Simulation summary

aqueous cleavage of the Si-Si bond of SiH(OH)-SiH2 in the ring SiH(OH)(SiH2)5 (a cluster model of amorphous silicon) by water, direct mechanism in pure water, no adduct, 3 extra explicit H2O
functional: PBE0-D3(BJ)/SMD//B3LYP-D4
remark: this method missed its lab check; the change with temperature is unreliable
common logarithm of the transition-state theory (TST) rate per bond per second in pure water at 80 °C: -1.9
common logarithm of the transition-state theory (TST) rate per bond per second in pure water at 160 °C: -0.9

OH⁻-mediated Si–N bond breaking in the Si(OH)3-NHSiH3 cluster model of silicon nitride in water, 4 additional explicit water molecules, 1 M etchant, associative mechanism
functional: PBE0-D3(BJ)/SMD//B3LYP-D4
remark: this method missed its lab check; the change with temperature is unreliable; ωB97M-V's Si-N barriers are far below those from measured etch rates
log10 k (Eyring, per bond, k in s⁻¹, 80 °C, 1 M etchant): 3.0

SiH2(GeH3)–GeH3 + H2O (aqueous Si–Ge cleavage, SiGe cluster model), direct mechanism in pure water, no adduct, 2 extra explicit H2O
functional: PBE0-D3(BJ)/SMD//B3LYP-D4
remark: this method missed its lab check; the change with temperature is unreliable; rough, as its top isn't a saddle; ωB97M-V's barriers for Ge and SiGe are far above those from measured etch rates
common logarithm of the transition-state theory (TST) rate per bond per second in pure water at 80 °C: -8.0
common logarithm of the transition-state theory (TST) rate per bond per second in pure water at 160 °C: -5.6

wet-etch reaction in which liquid water breaks the Ge-Ge bond of germanium modeled as a Ge(OH)2F-GeH3 cluster, associative mechanism, in pure water, 3 extra water molecules treated explicitly
functional: ωB97M-V/C-PCM//B3LYP-D4
remark: this method missed its lab check; the change with temperature is unreliable; ωB97M-V's barriers for Ge and SiGe are far above those from measured etch rates
common logarithm of the transition-state theory (TST) rate per bond per second in pure water at 80 °C: -12.8
common logarithm of the transition-state theory (TST) rate per bond per second in pure water at 160 °C: -9.6

oxidation by aqueous H2SO5 of the Si–Si bond in silicon modeled as a SiH(OH)2–SiH3 cluster, 3 extra explicit H2O, preassociated etchant at 1 mol/L, concerted oxidation
functional: PBE0-D3(BJ)/SMD//B3LYP-D4
remark: this method missed its lab check; the change with temperature is unreliable
log10 k (Eyring, per bond, k in s⁻¹, 80 °C, 1 M preassociated etchant): 0.3
log10 k (Eyring, per bond, k in s⁻¹, 130 °C, 1 M preassociated etchant): 0.6

the aqueous cleavage of the Si-N bond of Si(CH2SiH3)(OH)2-NHSiH3 (a cluster model of SiCN) by OH⁻ with N(CH3)4⁺, 3 further explicit waters, etchant at 1 mol/L, its parts already together, associative path
functional: LC-ωPBE-D3(BJ)/SMD//B3LYP-D4
remark: this method missed its lab check; the change with temperature is unreliable; ωB97M-V's Si-N barriers are far below those from measured etch rates
log10 k (Eyring, per bond, k in s⁻¹, 80 °C, 1 M preassociated etchant): 2.7

breaking of the silicon–silicon bond in Si(OH)3-Si(SiH3)2GeH3 (a molecular model of SiGe) by the OH⁻ ion in water, 3 additional explicit water molecules, 1 M etchant, associative mechanism
functional: LC-ωPBE-D3(BJ)/SMD//B3LYP-D4
remark: this method missed its lab check; the change with temperature is unreliable
log10 k (Eyring, per bond, k in s⁻¹, 80 °C, 1 M etchant): 4.4

Si-O bond breaking in SiH(CH3)2-OSiH3 by water attack in aqueous solution, as a cluster model of a silylated oxide or low-k film, direct mechanism in pure water, no adduct, 3 extra explicit H2O
functional: DLPNO-CCSD(T)/CBS//B3LYP-D4 plus ωB97M-V/SMD solvation
remark: this method missed its lab check; the change with temperature is unreliable
common logarithm of the transition-state theory (TST) rate per bond per second in pure water at 80 °C: -8.7
common logarithm of the transition-state theory (TST) rate per bond per second in pure water at 160 °C: -6.4

aqueous Al-Sb scission with HCl as the etching species (AlCl2(H2O)-SbH2 cluster for AlSb), 1 M pre-complexed etchant, +3 explicit H2O, direct reaction, no adduct formed
functional: PBE0-D3(BJ)/SMD//B3LYP-D4
remark: this method missed its lab check; the change with temperature is unreliable; the metal has fewer neighbors than in many solids, so may react far more easily than its film; the metal may hold too few waters; ωB97M-V's barriers on metals are below measured ones
log10 k (Eyring, per bond, k in s⁻¹, 80 °C, 1 M preassociated etchant): 4.1

Si-O bond breaking by OH⁻(aq) in SiO2 modeled as a SiF3-OSiH3 cluster, cluster-continuum, 1 added explicit waters, etchant at 1 M, addition–elimination via an adduct
functional: ωB97M-V/C-PCM//B3LYP-D4
remark: this method missed its lab check; the change with temperature is unreliable; with so few waters the barrier may be far off
log10 k (Eyring, per bond, k in s⁻¹, 80 °C, 1 M etchant): 0.2

aqueous cleavage of the Si-O bond of Si(C(CH3)3)(CH3)2-OSiH3 (a cluster model of a silylated oxide or low-k film) by HF with H3O⁺, 1 M pre-complexed etchant, +3 explicit H2O, direct reaction, no adduct formed
functional: LC-ωPBE-D3(BJ)/SMD//B3LYP-D4
remark: this method missed its lab check; the change with temperature is unreliable
log10 k (Eyring, per bond, k in s⁻¹, 80 °C, 1 M preassociated etchant): -4.7

wet-etch reaction in which liquid water breaks the Ge-Ge bond of germanium modeled as a GeH2(GeH3)-GeH3 cluster, direct mechanism in pure water, no adduct, 6 extra explicit H2O
functional: PBE0-D3(BJ)/SMD//B3LYP-D4
remark: this method missed its lab check; the change with temperature is unreliable; rough, as its top isn't a saddle; ωB97M-V's barriers for Ge and SiGe are far above those from measured etch rates
common logarithm of the transition-state theory (TST) rate per bond per second in pure water at 80 °C: -12.5
common logarithm of the transition-state theory (TST) rate per bond per second in pure water at 160 °C: -9.4

the aqueous cleavage of the Sn-O bond of Sn(CH3)2(OH)-OSn(OH)2CH3 (a cluster model of a tin-oxo resist) by HF2⁻, 3 further explicit waters, etchant at 1 mol/L, a path on which the metal first binds the new group
functional: LC-ωPBE-D3(BJ)/SMD//B3LYP-D4
remark: this method missed its lab check; the change with temperature is unreliable; the metal has fewer neighbors than in many solids, so may react far more easily than its film; the metal may hold too few waters; ωB97M-V's barriers on metals are below measured ones; forms with a further bridge, which can be much lower, were left out
log10 k (Eyring, per bond, k in s⁻¹, 80 °C, 1 M etchant): 6.5

joint attack of aqueous HF and H3O⁺ on cluster-modeled low-k organosilicate (Si(OSiH3)2(CH3)-OSiH3) with Si-O bond rupture, reactants plus 3 explicit H2O, preformed etchant complex conc. 1 M, associative mechanism
functional: ωB97M-V/C-PCM//B3LYP-D4
remark: this method missed its lab check; the change with temperature is unreliable
log10 k (Eyring, per bond, k in s⁻¹, 80 °C, 1 M preassociated etchant): -3.7

the aqueous cleavage of the Si-Si bond of SiH2-SiH2 in the ring SiH2(SiH2)4 (a cluster model of amorphous silicon) by OH⁻, 3 further explicit waters, etchant at 1 mol/L, associative path
functional: r²SCAN-D4/SMD//B3LYP-D4
remark: this method missed its lab check; the change with temperature is unreliable
log10 k (Eyring, per bond, k in s⁻¹, 80 °C, 1 M etchant): 3.3

wet-etch acid hydrolysis of the Si-C bond of SiF3-C2H5 by H3O⁺ in water (cluster model of a low-κ film as made or after plasma), 3 additional explicit water molecules, 1 M etchant, associative mechanism
functional: r²SCAN-D4/SMD//B3LYP-D4
remark: this method missed its lab check; the change with temperature is unreliable; probably too high, as the hydronium must stay beside the bond
log10 k (Eyring, per bond, k in s⁻¹, 80 °C, 1 M etchant): -12.8
log10 k (Eyring, per bond, k in s⁻¹, 160 °C, 1 M etchant): -10.1

wet-etch reaction in which aqueous OH⁻ breaks the Si-Si bond of silicon modeled as a SiH2(SiH3)-SiH3 cluster, 4 additional explicit water molecules, 1 M etchant, associative mechanism
functional: PBE0-D3(BJ)/SMD//B3LYP-D4
remark: this method missed its lab check; the change with temperature is unreliable
log10 k (Eyring, per bond, k in s⁻¹, 80 °C, 1 M etchant): 2.3

aqueous HF + H3PO4 etch step that breaks the Si-N bond of the SiCN model cluster Si(CH3)3-NHSiH3, 1 M pre-complexed etchant, +3 explicit H2O, direct reaction, no adduct formed
functional: PBE0-D3(BJ)/SMD//B3LYP-D4
remark: this method missed its lab check; the change with temperature is unreliable; a lower path may exist; ωB97M-V's Si-N barriers are far below those from measured etch rates
log10 k (Eyring, per bond, k in s⁻¹, 80 °C, 1 M preassociated etchant): 5.9
log10 k (Eyring, per bond, k in s⁻¹, 160 °C, 1 M preassociated etchant): 5.3

aqueous cleavage of the Si-O bond of Si(CH=CH2)(CH3)2-OSiH3 (a cluster model of a silylated oxide or low-k film) by HF2⁻, 3 additional explicit water molecules, 1 M etchant, associative mechanism
functional: LC-ωPBE-D3(BJ)/SMD//B3LYP-D4
remark: this method missed its lab check; the change with temperature is unreliable
log10 k (Eyring, per bond, k in s⁻¹, 80 °C, 1 M etchant): -0.9

Si nitride Si-N scission by HF (Si(OH)3-NH2 cluster, aqueous phase), no further explicit waters, etchant at 1 mol/L, associative path
functional: DLPNO-CCSD(T)/CBS//B3LYP-D4 plus ωB97M-V/SMD solvation
remark: this method missed its lab check; the change with temperature is unreliable; ωB97M-V's Si-N barriers are far below those from measured etch rates
log10 k (Eyring, per bond, k in s⁻¹, 80 °C, 1 M etchant): 8.1

hydrolytic cleavage of the silicon–carbon bond of the low-k organosilicate model compound Si(CH3)(OH)2-CH3 by H3O⁺ in aqueous acid, dissociative mechanism, 3 additional explicit waters, etchant concentration 1 mol/L
functional: r²SCAN-D4/SMD//B3LYP-D4
remark: this method missed its lab check; the change with temperature is unreliable; probably too high, as the hydronium must stay beside the bond
log10 k (Eyring, per bond, k in s⁻¹, 80 °C, 1 M etchant): -10.2
log10 k (Eyring, per bond, k in s⁻¹, 160 °C, 1 M etchant): -7.7

Si-O bond cleavage in Si(OH)2-O of ring Si(OH)2O(SiH2O)3 by H3PO4 with H3O⁺ in water (SiO2 cluster model), reactants plus 3 explicit H2O, preformed etchant complex conc. 1 M, associative mechanism
functional: ωB97M-V/C-PCM//B3LYP-D4
remark: this method missed its lab check; the change with temperature is unreliable
log10 k (Eyring, per bond, k in s⁻¹, 80 °C, 1 M preassociated etchant): -0.3
log10 k (Eyring, per bond, k in s⁻¹, 160 °C, 1 M preassociated etchant): 0.0

Zn-O cleavage step in wet etching of In, Ga, Zn or Sn oxide (e.g. IGZO or ITO) with aqueous HBr (cluster model Zn(OH)(H2O)2-OZn(OH)(H2O)2), with 3 extra waters treated explicitly, 1 mol L⁻¹ preassembled etchant, metal first coordinates the incoming group
functional: PBE0-D3(BJ)/SMD//B3LYP-D4
remark: this method missed its lab check; the change with temperature is unreliable; the metal has fewer neighbors than in many solids, so may react far more easily than its film; the metal may hold too few waters; ωB97M-V's barriers on metals are below measured ones; forms with a further bridge, which can be much lower, were left out
log10 k (Eyring, per bond, k in s⁻¹, 80 °C, 1 M preassociated etchant): 7.9

aqueous-phase oxidation of SiF3-SiH2OH (a model cluster for silicon) by HO2⁻ at the Si-Si bond, stepwise oxidation mechanism, 3 additional explicit waters, etchant concentration 1 mol/L
functional: DLPNO-CCSD(T)/CBS//B3LYP-D4 plus ωB97M-V/SMD solvation
remark: this method missed its lab check; the change with temperature is unreliable
log10 k (Eyring, per bond, k in s⁻¹, 80 °C, 1 M etchant): 3.0

the aqueous oxidation of the Ge-Si bond of Ge(SiH3)3-SiH3 (a cluster model of SiGe) by ClO⁻, 3 further explicit waters, etchant at 1 mol/L, multistep oxidation
functional: r²SCAN-D4/SMD//B3LYP-D4
remark: this method missed its lab check; the change with temperature is unreliable; only the oxidant's O transfer was searched, and its Cl transfer may be much faster; ωB97M-V's barriers for Ge and SiGe are far above those from measured etch rates
log10 k (Eyring, per bond, k in s⁻¹, 80 °C, 1 M etchant): 4.6

F⁻-induced In–N bond scission in the InN model cluster In(NH2)2(NH3)-NHIn(NH2)2(NH3) in water, 3 additional explicit water molecules, 1 M etchant, pathway in which the metal first binds the incoming group
functional: PBE0-D3(BJ)/SMD//B3LYP-D4
remark: this method missed its lab check; the change with temperature is unreliable; the metal has fewer neighbors than in many solids, so may react far more easily than its film; the metal may hold too few waters; ωB97M-V's barriers on metals are below measured ones; forms with a further bridge, which can be much lower, were left out
log10 k (Eyring, per bond, k in s⁻¹, 80 °C, 1 M etchant): 5.1

aqueous hydrolysis of the silicon model compound Si(SiH3)F2-SiH3 at the Si-Si bond, microsolvated with 1 extra H2O, in neat H2O, adduct-free direct route
functional: LC-ωPBE-D3(BJ)/SMD//B3LYP-D4
remark: this method missed its lab check; the change with temperature is unreliable
common logarithm of the transition-state theory (TST) rate per bond per second in pure water at 80 °C: -6.5
common logarithm of the transition-state theory (TST) rate per bond per second in pure water at 160 °C: -4.2

the aqueous oxidation of the Ge-Ge bond of Ge(GeH3)3-GeH3 (a cluster model of germanium) by H2SO5, 3 further explicit waters, etchant at 1 mol/L, its parts already together, one-step oxidation
functional: LC-ωPBE-D3(BJ)/SMD//B3LYP-D4
remark: this method missed its lab check; the change with temperature is unreliable; ωB97M-V's barriers for Ge and SiGe are far above those from measured etch rates
log10 k (Eyring, per bond, k in s⁻¹, 80 °C, 1 M preassociated etchant): -12.8
log10 k (Eyring, per bond, k in s⁻¹, 130 °C, 1 M preassociated etchant): -10.7

aqueous Sn-O scission with HF as the etching species (Sn(OH)F2-OSn(OH)3 cluster for SnO2), 3 additional explicit water molecules, 1 M etchant, pathway in which the metal first binds the incoming group
functional: LC-ωPBE-D3(BJ)/SMD//B3LYP-D4
remark: this method missed its lab check; the change with temperature is unreliable; the metal has fewer neighbors than in many solids, so may react far more easily than its film; the metal may hold too few waters; ωB97M-V's barriers on metals are below measured ones; forms with a further bridge, which can be much lower, were left out
log10 k (Eyring, per bond, k in s⁻¹, 80 °C, 1 M etchant): 3.2

Si–O scission (cluster: Si(OSiH3)(CH3)2-OSiH3, model for: low-k OSG, etchant: aq. H2F3⁻), 3 additional explicit water molecules, 1 M etchant, associative mechanism
functional: r²SCAN-D4/SMD//B3LYP-D4
remark: this method missed its lab check; the change with temperature is unreliable; a lower path may exist
log10 k (Eyring, per bond, k in s⁻¹, 80 °C, 1 M etchant): 0.7

aqueous Ti(OH)F2-OTi(OH)3 + HF + H3O⁺ reaction (Ti–O cleavage, TiO2 cluster model), with 3 extra waters treated explicitly, 1 mol L⁻¹ preassembled etchant, metal first coordinates the incoming group
functional: r²SCAN-D4/SMD//B3LYP-D4
remark: this method missed its lab check; the change with temperature is unreliable; the metal has fewer neighbors than in many solids, so may react far more easily than its film; the metal may hold too few waters; ωB97M-V's barriers on metals are below measured ones; forms with a further bridge, which can be much lower, were left out
log10 k (Eyring, per bond, k in s⁻¹, 80 °C, 1 M preassociated etchant): 4.6

the aqueous cleavage of the Zr-N bond of ZrF3-NHZr(OH)3 (a cluster model of the oxidised surface of a nitride of Zr) by F⁻, 3 further explicit waters, etchant at 1 mol/L, a path on which the metal first binds the new group
functional: ωB97M-V/C-PCM//B3LYP-D4
remark: this method missed its lab check; the change with temperature is unreliable; the metal has fewer neighbors than in many solids, so may react far more easily than its film; the metal may hold too few waters; ωB97M-V's barriers on metals are below measured ones; forms with a further bridge, which can be much lower, were left out
log10 k (Eyring, per bond, k in s⁻¹, 80 °C, 1 M etchant): -0.4